{"compound": "orthorhombic HfSn₂", "space_group": "Cmcm, orthorhombic", "method": "optB88-vdW", "remark": "doubtful: it includes the strain energy of another functional's geometry", "enthalpy of formation [eV atom⁻¹]": -0.13}
{"compound": "tetragonal Zr₅Cu₂Zn", "space_group": "I4/mmm, tetragonal", "method": "GGA-PBEsol", "enthalpy of formation [eV atom⁻¹]": -0.13}
{"compound": "trigonal ZrVS₄", "space_group": "P3̄m1, trigonal", "method": "MS-B86bl", "remark": "doubtful: it includes the strain energy of another functional's geometry", "enthalpy of formation [eV atom⁻¹]": -1.08}
{"compound": "tetragonal Pt₂Ni₂CuRu₃", "space_group": "I4mm, tetragonal", "method": "HSE", "enthalpy of formation [eV atom⁻¹]": 0.22}
{"compound": "cubic NbAgCu₄", "space_group": "F4̄3m, cubic", "method": "PET-OMat-S (machine-learned potential)", "enthalpy of formation [eV atom⁻¹]": 0.10}
{"compound": "KAlSeTe", "space_group": "P2221", "method": "DFT-LDA", "remark": "doubtful: it includes the strain energy of another functional's geometry", "enthalpy of formation [eV atom⁻¹]": -0.96}
{"compound": "Hf₂TlC MAX phase", "method": "OFR2", "enthalpy of formation [eV atom⁻¹]": -0.75}
{"compound": "NdCuPb", "space_group": "P63/mmc", "method": "SevenNet-0 (machine-learned potential)", "remark": "not the ground state", "enthalpy of formation [eV atom⁻¹]": -0.39}
{"compound": "orthorhombic Ba₄SrCdN₂Bi₂", "space_group": "Cmmm, orthorhombic", "method": "HSE", "enthalpy of formation [eV atom⁻¹]": -0.78}
{"compound": "orthorhombic AlNi₅", "space_group": "Cmmm, orthorhombic", "method": "HSE", "remark": "doubtful: it includes the strain energy of another functional's geometry", "enthalpy of formation [eV atom⁻¹]": -0.31}
{"compound": "tetragonal CaCoRuGe₂", "space_group": "I4̄m2, tetragonal", "method": "GGA-PBEsol", "enthalpy of formation [eV atom⁻¹]": -0.50}
{"compound": "orthorhombic Zr₃Pt₂NiSi₃", "space_group": "Imm2, orthorhombic", "method": "r²SCAN", "enthalpy of formation [eV atom⁻¹]": -1.05}
{"compound": "trigonal Mg₂HgZnTe₄", "space_group": "P3m1, trigonal", "method": "WC", "enthalpy of formation [eV atom⁻¹]": -0.53}
{"compound": "trigonal HfMo₂CrN₄", "space_group": "P3m1, trigonal", "method": "DFT-LDA", "remark": "doubtful: it includes the strain energy of another functional's geometry", "enthalpy of formation [eV atom⁻¹]": -0.95}
{"compound": "orthorhombic NiCo₂Si₂", "space_group": "Pmma, orthorhombic", "method": "GGA-PBEsol", "enthalpy of formation [eV atom⁻¹]": -0.56}
{"compound": "orthorhombic Hf₂ZrCo₄Ge₂Si₂", "space_group": "Immm, orthorhombic", "method": "r²SCAN+rVV10", "enthalpy of formation [eV atom⁻¹]": -0.72}
{"compound": "tetragonal NbCo₂Pt", "space_group": "P4/mmm, tetragonal", "method": "SevenNet-0 (machine-learned potential)", "enthalpy of formation [eV atom⁻¹]": -0.33}
{"compound": "trigonal Hg₃Zn₃Se₄Te₂", "space_group": "P3m1, trigonal", "method": "r²SCAN", "enthalpy of formation [eV atom⁻¹]": -0.44}
{"compound": "trigonal CrPtF₆", "space_group": "P3̄1c, trigonal", "method": "r²SCAN+rVV10", "remark": "doubtful: it includes the strain energy of another functional's geometry", "enthalpy of formation [eV atom⁻¹]": -2.16}
{"compound": "orthorhombic Mg₂Pb₃Se₄Te", "space_group": "Imm2, orthorhombic", "method": "r²SCAN", "enthalpy of formation [eV atom⁻¹]": -0.76}
{"compound": "Mg6PbO8", "space_group": "Fm-3m", "method": "HSE", "enthalpy of formation [eV atom⁻¹]": -2.33}
{"compound": "tetragonal Sr₂Pd₃AuBi₄", "space_group": "P4̄m2, tetragonal", "method": "PET-MAD-S 1.6 (machine-learned potential)", "enthalpy of formation [eV atom⁻¹]": -0.59}
{"compound": "orthorhombic ZrPtAu₇", "space_group": "Imm2, orthorhombic", "method": "SevenNet-0 (machine-learned potential)", "enthalpy of formation [eV atom⁻¹]": -0.27}
{"compound": "rhombohedral NiAu", "space_group": "R3̄m, rhombohedral", "method": "SevenNet-l3i5 (machine-learned potential)", "enthalpy of formation [eV atom⁻¹]": 0.18}